DFT results

PBEsol predicts that a Fe substitutional on Co in cubic Mo$_3$Co (Pm$\bar{3}$n, #223) (1 out of 8) has an a-axis lattice constant of 4.833 Å, an average distance from the impurity site to the 12 nearest atoms of 2.704 Å and a change in average atomic volume of 0.139 %.